Relaxed structures from a DFT study of the reaction SiH2Cl2* → SiH2Cl* + Cl* on Ni-terminated δ-Ni2Si(100) (axes b < a < c) precovered with 2.9 CH2CHCH2 per nm²

They can include metastable forms and reference structures, such as a clean host or a free molecule. Learned potentials proposed many of the starting structures, and made any amorphous part.

A slab (C9H15Ni48Si24), relaxed in rev-vdW-DF2 with the first 32 atoms held:
96
Lattice="10.2355 0 0 -0.551 10.2207 0 0 0 25" pbc="T T F"
Ni 0.311 1.679 6
Ni 7.85 4.234 6
Ni 5.154 6.789 6
Ni 2.457 9.344 6
Ni 4.737 0.949 6.646
Ni 2.041 3.504 6.646
Ni 9.58 6.059 6.646
Ni 6.883 8.614 6.646
Si 9.008 0.055 6.872
Si 6.311 2.61 6.872
Si 3.615 5.165 6.872
Si 0.918 7.72 6.872
Si 2.542 1.332 7.232
Si -0.155 3.887 7.232
Si 7.384 6.443 7.232
Si 4.687 8.998 7.232
Ni 8.507 2.226 7.459
Ni 5.81 4.782 7.459
Ni 3.114 7.337 7.459
Ni 0.417 9.892 7.459
Ni 6.777 0.401 8.104
Ni 4.081 2.956 8.104
Ni 1.384 5.511 8.104
Ni 8.923 8.067 8.104
Ni 0.762 2.154 8.508
Ni 8.3 4.709 8.508
Ni 5.604 7.264 8.508
Ni 2.907 9.819 8.508
Ni 9.268 0.329 9.154
Ni 6.571 2.884 9.154
Ni 3.874 5.439 9.154
Ni 1.178 7.994 9.154
Si 4.985 1.224 9.333
Si 2.297 3.778 9.34
Si 7.148 8.868 9.34
Si 9.83 6.329 9.363
Si 8.752 2.474 9.742
Si 6.039 5.026 9.795
Si 3.343 7.59 9.789
Si 0.662 10.142 9.765
Ni 0.084 4.141 9.921
Ni 4.944 9.266 9.909
Ni 2.778 1.591 9.96
Ni 7.605 6.667 9.985
Ni 1.793 5.963 10.53
Ni 9.332 8.466 10.487
Ni 7.236 0.871 10.613
Ni 4.481 3.435 10.595
Ni 7.917 4.208 11.021
Ni 5.203 6.877 11.018
Ni 2.548 9.414 11.041
Ni 0.297 1.729 11.051
Ni 4.716 0.953 11.575
Ni 2.029 3.451 11.575
Ni 9.542 6.04 11.614
Ni 6.859 8.627 11.587
Si 6.273 2.582 12.003
Si 8.984 0.036 12.069
Ni 0.405 9.82 12.088
Si -0.154 3.875 12.248
Ni 5.811 4.802 12.218
Si 3.544 5.11 12.167
Ni 3.109 7.327 12.229
Si 0.88 7.628 12.33
Si 4.693 9.015 12.26
Si 2.499 1.298 12.357
Si 7.391 6.492 12.384
Ni 8.483 2.225 12.519
Ni 8.939 8.124 12.835
Ni 1.373 5.465 12.883
Ni 6.771 0.409 13.012
Ni 4.143 2.977 12.98
H 6.064 4.824 14.069
C 6.785 5.694 14.122
C 2.365 1.237 14.323
C 8.516 2.057 14.534
H 7.74 5.266 14.466
H 1.461 1.798 14.6
H 2.303 0.201 14.687
C 3.627 1.925 14.72
H 9.39 1.439 14.776
C 7.229 1.451 14.821
H 4.479 1.271 14.917
H 8.62 3.092 14.881
H 4.164 6.308 14.869
C 6.986 0.079 15.007
H 6.404 2.15 14.993
C 3.739 3.285 14.993
C 6.246 6.728 15.034
H 2.842 3.904 15.086
H 7.279 9.617 15.135
C 4.949 6.929 15.308
H 5.493 9.971 15.45
H 4.636 3.676 15.48
H 6.996 7.388 15.484
H 4.628 7.721 15.986
